Calculated properties

AgAuYCa (110) surface (F-43m, no. 216), thickness t = 7.6 Å by r2SCAN (remark: doubtful) -> D(E) averaged from about 0.2 eV below to about 0.2 eV above EF 0.739 states/eV per atom
Ni3Pt3Co (R3m, no. 160) by LDA -> D(E) averaged from about 0.2 eV below to about 0.2 eV above EF 1.427 states/eV per atom, spin polarization near the Fermi level -64.76 %, maximum local spin moment 1.806 μB
Zn2Pt2Ti (001) surface (C2/m, no. 12), thickness t = 13.3 Å by HSEsol -> D(E) averaged from about 0.2 eV below to about 0.2 eV above EF 0.284 states/eV per atom
tellurium (001) surface (Pm-3m, no. 221), thickness t = 9.5 Å by r2SCAN (remark: doubtful) -> D(E) averaged from about 0.2 eV below to about 0.2 eV above EF 0.663 states/eV per atom
ordered Ba0.5Sr0.5, (001)-oriented film, t ≈ 10 Å, outermost Sr atoms replaced with Ca by r2SCAN -> D(E) averaged from about 0.2 eV below to about 0.2 eV above EF 1.392 states/eV per atom
Co2Si3, (0001)-oriented film, t ≈ 9 Å, outermost Si atoms replaced with Ge by PBEsol -> D(E) averaged from about 0.2 eV below to about 0.2 eV above EF 0.716 states/eV per atom
GaPd2Sc2 (100) surface (Immm, no. 71), thickness t = 4.3 Å by r2SCAN -> D(E) averaged from about 0.2 eV below to about 0.2 eV above EF 0.709 states/eV per atom
Ti2MoAu (Fm-3m), (110) surface, 11.1 Å film by r2SCAN -> D(E) averaged from about 0.2 eV below to about 0.2 eV above EF 0.767 states/eV per atom